Computed values

crystal & case & functional & remark & result \\
\hline
amorphous InGaO_x (In/Ga = 1/1) & In atom (bonded to 6 O; 3.45 Å from the defect) at interstitial H (charge +1; as a hydroxyl; nearest metals In at 2.6 Å, Ga at 2.8 Å, In at 2.8 Å, Ga at 3.0 Å and Ga at 3.0 Å) & LAK on r2SCAN geometries & such values missed their lab check, which had only other elements; a learned potential made the glass & ¹¹⁵In quadrupolar coupling constant C_Q -255 MHz \\
bare W(110) versus β-Si$_3$N$_4$(0001) with 6.0 OH and 6.0 NH per nm² & initial uptake of tetrakis(dimethylamido)hafnium after the inhibitor (dimethylamino)trimethylsilane (100 Pa; a full layer wherever it stays), P$_{prec}$ = 10 Pa & transition-state theory on r2SCAN+rVV10 (no better than guessing on published processes) & this method missed its lab check on sticking probabilities; first steps on ideal surfaces, not a film's selectivity; the slab has a lower form; this approach missed its lab check on selectivity; uptake on W(110) may be too high; uptake on hydroxylated Si3N4 is rough & decimal log of the ratio of uptake rates on W(110) and on OH-terminated Si$_3$N$_4$ at 150 °C 3.0; decimal log of the ratio of uptake rates on W(110) and on OH-terminated Si$_3$N$_4$ at 250 °C 1.7; decimal log of the ratio of uptake rates on W(110) and on OH-terminated Si$_3$N$_4$ at 350 °C 0.8 \\
a-Ta$_2$O$_5$ with an OH site density of 4.7 sites/nm² & reaction O-H* + HfCl4 → O-HfCl3* + HCl at a full inhibitor layer of aniline (bound by aniline + OH* → C6H6N* + H2O; 3.9 per nm²), less one molecule per cell,, surface cell area 1.27 nm², p = 10 Pa & transition-state theory on HSE06-D3(BJ)//r2SCAN+rVV10 & not checked against measurements; one patch of a glass that a learned potential made; the slab has a lower form; with estimated vibrations & log10(r$_{net}$ / s⁻¹) per site at 150 °C, competing reactions neglected 2.1; log10(r$_{net}$ / s⁻¹) per site at 250 °C, competing reactions neglected 2.6; log10(r$_{net}$ / s⁻¹) per site at 350 °C, competing reactions neglected 2.1 \\
free-standing β-Ga$_2$O$_3$ ($\bar{2}$01) slab (C2/m phase) with 6 cation layers & indexed on a 12.2 × 3.0 × 5.8 Å cell, 2×1 cell, with 1 × (3 O replaced by 2 N) on each face per 45 Å² cell & r2SCAN+rVV10 & not checked against measurements; the k-mesh can miss a band edge & E$_{vac}$ − E$_{CBM}$(bulk) averaged over both faces 4.60 eV \\
NiCl$_2$(10$\bar{1}$4) with a single NiCl$_2$ unit added & reaction Ni(hfac)2* → Ni(hfac)2(g) at the added Ni atom (originally bonded to 4 Cl), 1.44 nm² surface cell & rev-vdW-DF2//r2SCAN+rVV10 & not checked against measurements; a structure isn't fully relaxed; another spin state is close in energy; crowded by its periodic images & energy to desorb the etch product 0.51 eV \\
solution-phase reaction NH$_3$ + Ge(OH)$_2$(SiH$_3$)$_2$ → Ge(OH)$_2$(NH$_2$)(SiH$_3$) + SiH$_4$ (solvent: water) & in pure water, 1 M undissociated molecules, continuum solvation only & ωB97M-V/C-PCM//B3LYP-D4 & checked against only a few measurements & ΔG of reaction (25 °C) -12.5 kJ/mol \\
free-standing (111) slab of monoclinic (P21/c) HfO$_2$ with 5 cation layers & double-sided H$_2$O adsorption, 3 per side per 49 Å² cell & PBEsol on r2SCAN+rVV10 geometries & not checked against measurements; sensitive to the arrangement of H & abs(E$_{vac}$(top face) − E$_{vac}$(bottom face)) 0.00 eV \\
gas-phase ligand exchange Rh(acac)(cod) + Zn(C2H5)2 → Rh(C2H5)(cod) + Zn(C2H5)(acac) & acac: acetylacetonate, cod: 1,5-cyclooctadiene & ωB97X-D3(BJ) & - & first reactant's reacting Rh–O bond length 2.05 Å; Mayer bond order of the reacting Rh-O bond in the first reactant 0.70; net charge on the Rh atom in reactant 1 by Hirshfeld partitioning 0.34 e; second reactant's reacting Zn–C bond length 1.96 Å; MBO of the reacting Zn–C bond in reactant 2 0.97; q$_{Hirshfeld}$(Zn) in reactant 2 0.48 e \\
a-InGaZnO$_4$ cooled at a rate of 3 × 10¹² K/s & O atom (bonded to 2 In and 2 Zn; 3.58 Å from the defect) at an O vacancy holding one H (charge -1; as H on metal; the missing O was bonded to 1 Ga and 2 Zn; nearest metals Ga at 1.8 Å, Zn at 2.0 Å, Zn at 2.7 Å, Ga at 3.0 Å and Ga at 3.3 Å) & LAK on r2SCAN geometries & such values missed their lab check; a learned potential made the glass; metals trap two of the electrons, and in HSE06 such forms are almost never as stable as charge +1; includes a lasting rearrangement of the glass; the sign means little, as η is near 1 & C_Q(¹⁷O) 2.59 MHz \\
Al-doped wurtzite Zn$_{0.67}$Mg$_{0.33}$O with Al on 4.17% of cation sites and charge-compensating vacancies on 2.08% of cation sites & zero external stress, random alloy modelled by one Zn$_{29}$Mg$_{16}$Al$_2$O$_{48}$ SQS & r2SCAN+rVV10 & not checked against measurements & a-axis length 3.233 Å; lattice constant c 5.143 Å \\
gas-phase reaction AsH2(nPr) → AsH + C3H8 & - & PBE0-D3(BJ) & not checked against measurements; the products need a change of spin & one-step enthalpic barrier at 298 K 198.4 kJ/mol; entropy change from reactants to transition state at 298 K and 1 bar, one step 4 J/(mol K) \\
gas-phase reaction Al(CH3CH(CH3)O)Cl2 → AlHCl2 + CH3C(CH3)O & - & r2SCAN+rVV10//PBE0-D3(BJ) & not checked against measurements & ΔH$_r$(T = 298 K) 181.3 kJ/mol \\